{"formula": "α-Al2O3(0001) (hydroxylated, bridging OH: 15.3 nm⁻²)", "case": "band of the O-H stretch of weakly hydrogen-bonded OH bonded to two Al (one mode per cell) at the reacting site after the step O-H* + SiPh(OMe)3 → O-SiPh(OMe)2* + MeOH, supercell cross-section 1.4 nm²", "xc": "PBEsol", "remark": "the product may have lower forms", "⟨d⟩ of the stretching bonds [angstrom]": 0.973}
{"formula": "α-cristobalite SiO2(101) with 4.9 NH2 per nm²", "case": "band of the antisymmetric N-H stretch of NH2 bonded to Si (2 modes per cell) at the reacting site after the step N-H* + HfCl4 → N-HfCl3* + HCl, 1.6 nm² cell", "xc": "rev-vdW-DF2", "remark": "one of several forms of this termination; the product may have lower forms", "⟨d⟩ of the stretching bonds [angstrom]": 1.024}
{"formula": "Ru(0001), with a quarter layer of O in hcp hollows (2×2)", "case": "band of the antisymmetric C-H stretch of CH3 bonded to N (the lower in wavenumber of 2 such; 4 modes per cell) at the reacting site after the step Ti(NMe2)4 → Ti(NMe2)3* + NMe2*, 1.0 nm² cell", "xc": "PBEsol", "remark": "the product may have lower forms", "⟨d⟩ of the stretching bonds [angstrom]": 1.113}
{"formula": "W(110) with O occupying threefold hollows at half-monolayer coverage, (2×1)", "case": "band of the W-O stretch of O bonded to Hf and three W (the 3rd highest in wavenumber of 3 such; one mode per cell) at the reacting site after the step HfCl4 → HfCl3* + Cl*, supercell cross-section 1.1 nm²", "xc": "rev-vdW-DF2", "remark": "the product may have lower forms", "⟨d⟩ of the stretching bonds [angstrom]": 2.266}
{"formula": "NH2/NH-terminated β-Si3N4(0001) (6.0 NH2 nm⁻², 6.0 NH nm⁻²)", "case": "band of the antisymmetric N-H stretch of NH2 bonded to Hf (one mode per cell) at the reacting site before the step N-Hf(NH2)(NMe2)2* + NH3 → N-Hf(NH2)2(NMe2)* + HNMe2 (earlier: Hf(NMe2)4 binds at N-H and loses NMe2 as HNMe2, then NH3 replaces the grafted group's NMe2 with NH2, releasing HNMe2), supercell cross-section 1.5 nm²", "xc": "r2SCAN+rVV10", "⟨d⟩ of the stretching bonds [angstrom]": 1.014, "Cartesian interatomic force constant along the bond [eV/Å²]": 41.1}
{"formula": "Si0.5Ge0.5(100) bearing OH at the Si end and H at the Ge end of each dimer, zigzagging along the dimer row", "case": "band of the Ge-H stretch of GeH bonded to three Si (one mode per cell) at the reacting site after the step O-H* + MoO2Cl2 → O-MoO2Cl* + HCl, supercell cross-section 1.2 nm²", "xc": "PBEsol", "remark": "one random arrangement of the alloy; the product may have lower forms", "⟨d⟩ of the stretching bonds [angstrom]": 1.543}
{"formula": "fully passivated Si(100)-2×1 with one OH on each dimer atom along one side of the row and one H on each along the other", "case": "band of the Si-O stretch of OH bonded to Si (mixed with the bend of OH bonded to Si; one mode per cell) at the reacting site after the step O-H* + HfCl4 → O-HfCl3* + HCl, supercell cross-section 1.2 nm²", "xc": "r2SCAN+rVV10", "remark": "the product may have lower forms", "⟨d⟩ of the stretching bonds [angstrom]": 1.665, "Cartesian interatomic force constant along the bond [eV/Å²]": 23.6, "share of the assigned vibration in the band [%]": 67}
{"formula": "hydroxylated (-111)-oriented monoclinic HfO2 surface with 2.3 × 10¹⁴ terminal and 2.3 × 10¹⁴ bridging OH per cm²", "case": "band of the symmetric C-H stretch of CH3 bonded to Al (one mode per cell) at the reacting site after the step O-H* + AlMe3 → O-AlMe2* + CH4, supercell cross-section 1.3 nm²", "xc": "PBEsol", "remark": "the product may have lower forms", "⟨d⟩ of the stretching bonds [angstrom]": 1.105}
{"formula": "clean (111) surface of rhodium", "case": "band of the antisymmetric Rh-N stretch of N bonded to two C and two Rh (mixed with the skeletal bend at N bonded to two C and two Rh; one mode per cell) at the reacting site after the step SiMe3(NMe2) → SiMe3* + NMe2*, supercell cross-section 1.0 nm²", "xc": "rev-vdW-DF2", "remark": "the product may have lower forms", "⟨d⟩ of the stretching bonds [angstrom]": 2.102}
{"formula": "clean (111) surface of iridium", "case": "band of the symmetric C-H stretch of CH3 bonded to Ir (one mode per cell) at the reacting site after the step Pt(MeCp)Me3 → Pt(MeCp)Me2* + Me*, supercell cross-section 1.0 nm²", "xc": "rev-vdW-DF2", "remark": "other bonds also changed, which the equation doesn't show; the product may have lower forms", "⟨d⟩ of the stretching bonds [angstrom]": 1.102}
{"formula": "amorphous InGaZnO4 with 6.9 OH per nm²", "case": "band of the O-H stretch of OH bonded to Ga (mixed with the O-H stretch of OH bonded to In and Zr; one mode per cell) at the reacting site after the step O-ZrCl3* + H2O → O-ZrCl2(OH)* + HCl (earlier: ZrCl4 binds at O-H and loses Cl as HCl), 1.2 nm² cell", "xc": "rev-vdW-DF2", "remark": "one small patch, and a learned potential made the glass; other bonds also changed, which the equation doesn't show; the product may have lower forms", "⟨d⟩ of the stretching bonds [angstrom]": 0.972}
{"formula": "OH-terminated 4H-SiC(0001) (one OH per surface Si atom)", "case": "band of the Si-O stretch of OH bonded to Si (mixed with the rock of CH3 bonded to Si; 2 modes per cell) at the reacting site after the step O-H* + SiMe3(NMe2) → O-SiMe3* + HNMe2, supercell cross-section 1.0 nm²", "xc": "rev-vdW-DF2", "remark": "an idealized termination; the product may have lower forms", "⟨d⟩ of the stretching bonds [angstrom]": 1.665}
{"formula": "otherwise H-terminated Ge(110)", "case": "band of the antisymmetric B-H stretch of BH2 bonded to Ge (one mode per cell) at the reacting site after the step BH3(g) → BH2* + H* (at two bonded surface atoms (bare Ge and bare Ge)), supercell cross-section 1.4 nm²", "xc": "rev-vdW-DF2", "remark": "the product may have lower forms", "⟨d⟩ of the stretching bonds [angstrom]": 1.198}
{"formula": "fluorinated rutile TiO2(110), with 5.2 terminal F and 5.2 bridging F per nm²", "case": "band of the symmetric Ti-F stretch of F bonded to two Ti (mixed with the motion of the slab's own bonds; 6 modes per cell), supercell cross-section 1.1 nm²", "xc": "rev-vdW-DF2", "remark": "one of several forms of this termination", "⟨d⟩ of the stretching bonds [angstrom]": 1.984}
{"formula": "bare β-Ga2O3(010)", "case": "band of the antisymmetric Si-C stretch of CH3 bonded to Si (mixed with the rock of CH3 bonded to Si; one mode per cell) at the reacting site after the step SiMe3(NMe2) → SiMe3* + NMe2*, 1.4 nm² cell", "xc": "PBEsol", "remark": "the product may have lower forms", "⟨d⟩ of the stretching bonds [angstrom]": 1.872}